First-principles data

| Compound | Space group | System | Theory | Remark | Electron affinity χ [eV] |
|---|---|---|---|---|---|
| orthorhombic KZrF5(001) surface | #71 | 9.1 Å film | r2SCAN meta-GGA | - | 3.23 |
| orthorhombic KNaPdS2(010) surface | #36 | 5.5 Å film | GGA-PBEsol | - | 1.97 |
| monoclinic CsZnBr3(001) surface | #12 | 11.6 Å film | TPSS | - | 2.10 |
| tetragonal FrNa2SbS4(100) surface | #121 | 7.3 Å film | TASK | - | 2.66 |
| tetragonal Cs2TiBr5I(100) surface | #107 | 15.3 Å film | DFT-LDA | - | 5.08 |
| α-zirconium diiodide | - | two-dimensional (2D) nanosheet, 1 layer | r2SCAN meta-GGA | - | 3.75 |
| N2S3Cl2 (thiodithiazyl dichloride) | - | Br substituting for S (site 3 of 3) in a sheet, 1 in 15 | DFT-LDA | doubtful | 5.38 |
| orthorhombic NaNpCO5(100) surface | #31 | 4.9 Å film | HSE06 hybrid DFT | - | 2.02 |
| WO2Cl2 (tungsten dichloride dioxide) | - | S substituting for Cl in a sheet, 25% S | TASK | doubtful | 6.85 |
| MgHgS2 | - | (010)-oriented film, about 9 Å thick (on the ordered crystal's own axes) | DFT-LDA | - | 4.37 |
| rhombohedral LuCuO2(11-20) surface | #166 | 3.4 Å film | HSE06 hybrid DFT | - | 2.17 |
| monoclinic CuHgO2(010) surface | #12 | 4.5 Å film | HSE12 | doubtful: this k-mesh is coarse for a metal | 4.43 |
| monoclinic Pb4AsI5(010) surface | #12 | 8.9 Å film | HSE06 hybrid DFT | - | 3.63 |
| tetragonal BaCaAsF(100) surface | #129 | 9.4 Å film | GGA-PBEsol | - | 2.01 |
| trigonal SiBiTe3 | #162 | two-dimensional (2D) nanosheet, 1 layer | HSEsol | - | 3.83 |
| VCdI4 | - | neutral Cd monovacancy in a sheet, 36-atom cell | HSE06 hybrid DFT | doubtful | 5.29 |
| orthorhombic CdHgZn3Se5(100) surface | #44 | 8.2 Å film | HSE03 | - | 3.94 |
| tetragonal AgInGeO4(100) surface | #82 | 13.5 Å film | DFT-LDA | - | 6.49 |
| Sr5N2S2 | C2/m | (100) surface, 11.3 Å film | GGA-PBEsol | - | 2.19 |
| Fr2SnI4 | - | (100)-oriented film, about 9 Å thick (on the ordered crystal's own axes) | HISS | - | 3.29 |
| CoAsO4 | C2/m | sheet, 4 layers | TASK | - | 5.68 |
| trigonal MgCd3Se3Te(11-20) surface | #156 | 6.5 Å film | r2SCAN meta-GGA | - | 3.66 |
| orthorhombic CdHg2Se2Te(110) surface | #36 | 19.8 Å film | r2SCAN meta-GGA | - | 4.80 |
| monoclinic MgCdSeTe(010) surface | #9 | 4.4 Å film | DFT-LDA | - | 3.54 |